Computed values

[r2SCAN+D3(BJ)-ATM] Li3SrNb4O12 (space group Im-3), P incorporated on the O sublattice, 1 out of 24: substitutional energy = 6.40 eV
[DFT-PBEsol] Ti5TaCo4 (space group P4/mmm), (1 1 0) surface, 6.3 Å thin film: specific surface energy = 2.15 J/m2
[DFT-r2SCAN] Ni2AlP (space group P21/c), (010) surface, 5.4 Å film: specific surface energy = 1.44 J/m2
[DFT-PBEsol] Sc3CuZn3Si2 (space group P-62m), (10-10) surface, 5.5 Å film: calculated band gap = 0.00 eV